{"compound": "Na3La2Sb3", "space_group": "R-3m", "method": "r²SCAN+rVV10", "net magnetic moment μ [μB/atom]": 0.00}
{"compound": "Cu(OH)F", "space_group": "Cc", "method": "r²SCAN+rVV10", "highest magnetic moment on any atom [Bohr magnetons]": 0.71, "saturation magnetisation μ_0M_s [T]": 0.00, "lowest energy among non-FM spin configurations, referenced to FM [meV per magnetic atom]": -5.9}
{"compound": "SrCrO2", "space_group": "P4/mmm", "system": "double counting: following, kelvin: 600", "method": "PBEsol+DMFT at 600 K", "magnetic-ion character at the poorer band edge in DMFT, set to 0 if gapless or if a wide band determines the gap [%]": 69}
{"compound": "LaAuSn", "space_group": "P6_3mc", "method": "r2SCAN", "net magnetic moment μ [μB/atom]": 0.00}
{"compound": "Li3LuO3", "space_group": "R-3c", "method": "HSE06", "calculated bandgap [eV]": 4.40}
{"compound": "BaLu2F8", "space_group": "C2/c", "method": "PBE0", "calculated Eg^dir [eV]": 9.59, "crystallographic density Dx [g/cm^3]": 6.35, "energy relative to the most stable decomposition products [meV/atom]": 65}
{"compound": "ScVNi2H6", "space_group": "Amm2", "method": "r2SCAN", "calculated bandgap [eV]": 0.00}
{"compound": "CsAs4O6Cl", "space_group": "R-3m", "method": "r²SCAN+rVV10", "net magnetic moment μ [μB/atom]": 0.00}